{"compound": "the gas-phase ion-pair formation e⁻ + HfMeCl2 → HfCl2⁺ + CH3⁻ + e⁻", "method": "r²SCAN-D4//ωB97X-D3(BJ)", "remark": "not checked against measurements", "thermochemical threshold energy at 0 K [eV]": 10.66}
{"compound": "Mo(NMe2)4 adsorbed on bare θ-TaN(0001), ending in Ta", "system": "coverage 1.12 per nm², intact", "method": "r²SCAN+rVV10", "remark": "the program warned about an electronic state; partly dissociated, with a bond stretched by over 18%; the surface is metastable, as it has a lower form; at best metastable, as a reacted form is lower in r2SCAN+rVV10", "largest change in C-N bond length on adsorption [Å]": 0.027}
{"compound": "amorphous Si3N4 with 4.3 NH2 and 4.3 NH per nm²", "system": "reaction [C2H3O2]* + Ru(PhEt)(Et-chd) → [C2H3O2]Ru(PhEt)* + Et-chd (Ru(PhEt)(Et-chd) = (1-ethyl-1,4-cyclohexadiene)(ethylbenzene)ruthenium) at a full inhibitor layer of acetic acid (bound by AcOH + NH2* → C2H3O2* + NH3; 4.3 per nm²), 1.16 nm² cell, gas at 10 Pa", "method": "transition-state theory on HSE06-D3(BJ)//r²SCAN+rVV10", "remark": "not checked against measurements; from a constrained structure, not a true saddle; its edge-sharing tetrahedra may be unusually reactive; one patch of a glass that a learned potential made; the products lie above the transition state; the slab has a lower form; with estimated vibrations", "log10 of the reaction probability per collision (250 °C)": -20.6}
{"compound": "cyclo[CCH(O)CH₂CHCHCH]_ads → cyclo[CCH(O)CHCHCHCH]_ads + H_ads at the ruthenium (10-11) surface", "method": "harmonic transition-state theory on optB88-vdW//rev-vdW-DF2", "remark": "the same calculation in rev-vdW-DF2 missed its lab check on barriers", "log10 of the forward rate constant in s⁻¹ (200 °C)": 8.9, "log10 of the forward rate constant in s⁻¹ (300 °C)": 9.6, "log10 of the forward rate constant in s⁻¹ (400 °C)": 10.1, "log10 of the backward rate constant in s⁻¹ (300 °C, per site at unit coverages)": 5.1}
{"compound": "gas-phase dissociation La(iPrCp)2 → La(iPrCp) + iPrCp", "method": "ωB97M-V//ωB97X-D3(BJ)", "remark": "not checked against measurements; a ground state's spin is unsure; spin-contaminated", "bond dissociation energy at 0 K [eV]": 4.28}
{"compound": "amorphous In-Ga-Zn-O (In:Ga:Zn = 10:1:1)", "system": "In atom (bonded to 6 O at 2.05 to 2.28 Å), defect-free, quenched sample 3", "method": "HSE06 on r²SCAN geometries", "remark": "such values missed their lab check, which had only other elements; a learned potential made the glass", "quadrupole coupling C_Q of ¹¹⁵In [MHz]": -260}
{"compound": "bulk crystalline Ga₂O₃", "space_group": "C2/m", "system": "etch reaction 1/2 Ga2O3(s) + 3 Hhfac(g) → Ga(hfac)3(g) + 1.5 H2O(g)", "method": "r²SCAN+rVV10", "overall reaction energy per atom removed [eV]": -0.39}
{"compound": "amorphous In-Ga oxide (In:Ga = 1:5)", "system": "Ga atom (bonded to 4 O; 2.80 Å from the defect) at an O vacancy holding two H (charge +2; as one H on metal and a hydroxyl; the missing O was bonded to 3 Ga; nearest metals Ga at 2.0 Å, Ga at 2.2 Å, Ga at 2.6 Å, Ga at 3.2 Å and Ga at 3.4 Å)", "method": "r²SCAN", "remark": "such values missed their lab check; a learned potential made the glass", "quadrupole coupling C_Q of ⁷¹Ga [MHz]": 10.1, "field-gradient asymmetry η": 0.69}
{"compound": "2Ga+1Al-backed N dangling-bond trap near SiO₂ on polar-face Al₀.₂₅Ga₀.₇₅N", "system": "0.8 Å into the Al0.25Ga0.75N from interface 2, the N face, (000-1), of Al0.25Ga0.75N against SiO2, total charge 0, reaction: N• + H2 → N-H + H", "method": "r²SCAN", "remark": "one path at one site in one model; not checked against measurements", "energy of the transition state relative to the neutral dangling bond alone and H2 in the gas [eV]": 0.56, "energy of the final state relative to the neutral dangling bond alone and H2 in the gas [eV]": -0.12, "reaction energy from separated reactants to separated products [eV]": -0.23}
{"compound": "Si dangling bond (backed by three Si) near the interface of HfO2/SiO2 on Si(001) (model 2)", "system": "0.8 Å into the Si from interface 1, the upper (001) face of Si against SiO2", "method": "HSE06", "remark": "one site in one model; this method failed its lab check", "effective correlation energy U (charge 0) [eV]": 0.76}
{"compound": "gas-phase dissociative electron attachment e⁻ + MoOCl(NEt2) → MoO(NEt2)⁻ + Cl", "method": "B2GP-PLYP-D3(BJ)//ωB97X-D3(BJ)", "remark": "not checked against measurements; a ground state's spin is unsure; spin-contaminated", "thermochemical threshold energy at 0 K [eV]": 3.79}
{"compound": "Si(CH₃)₂ on the (111) surface of copper", "method": "r²SCAN+rVV10//rev-vdW-DF2", "remark": "the same calculation in rev-vdW-DF2 missed its lab check", "formation energy (against CH4(g), SiH4(g) and H2(g)) [eV]": 0.08}
{"compound": "reaction Sc(MeCp)* → Sc* + (MeCp)* on Al/Sc-terminated Al3Sc(111)", "method": "harmonic transition-state theory on RPBE//rev-vdW-DF2", "remark": "a much lower path may exist; DFT didn't follow the whole path", "log10 of the forward rate constant in s⁻¹ (200 °C)": -12.6, "log10 of the forward rate constant in s⁻¹ (300 °C)": -8.2, "log10 of the forward rate constant in s⁻¹ (400 °C)": -5.1, "log10 of the backward rate constant in s⁻¹ (300 °C, per site at unit coverages)": 6.7}
{"compound": "tetragonal SrTiO₃", "space_group": "#140", "system": "strontium–oxygen divacancy, charge +1, spin 1/2, on the O site with 4 Sr and 2 Ti at a mean 2.49 Å, about C1 symmetry, nucleus: Sr with 12 O at 2.64 to 2.96 Å, 2.94 Å from the atom with the most spin", "method": "r²SCAN on HSE06 geometries", "remark": "this charge is never the stable one; some of the distortion may be the host's own", "quadrupole coupling eQVzz/h of ⁸⁷Sr [MHz]": -19.2, "net spin on the atom (in its Voronoi cell) [electrons]": -0.003}
{"compound": "N_W defect in a free-standing WSi₂N₄ monolayer", "method": "HSE06", "remark": "a charge is only barely stable; such values missed their lab check", "transition level above valence band (-1/-2) [eV]": 2.57, "transition level below conduction band (-1/-2) [eV]": 0.06, "transition level relative to the vacuum level (-1/-2) [eV]": -2.91}
{"compound": "hydroxylated m-ZrO₂(-111) surface (4.5 bridging OH/nm²)", "system": "reaction O-[C3H9Si]* + Hf(NMe2)4 → O-Hf(NMe2)3* + [C3H9Si]NMe2 (Hf(NMe2)4 = tetrakis(dimethylamido)hafnium) at a full inhibitor layer of (dimethylamino)trimethylsilane (bound by SiMe3(NMe2) + H* → SiC3H9* + C2H7N; 3.0 per nm²), less one molecule per cell,, 1.33 nm² cell", "method": "optB88-vdW//r²SCAN+rVV10", "remark": "not checked against measurements; from a constrained structure, not a true saddle", "transition-state energy (relative to the separated reactants) [eV]": 1.00, "activation barrier (from the adsorbed state) [eV]": 1.95}